Simulation summary

scheelite-type MoCaO₄ (I4₁/a); r2SCAN; bulk modulus 85 GPa; vs experimental value: bulk modulus 83 GPa
rock-salt MgS (Fm-3m); HSE06; computed min. direct gap 4.82 eV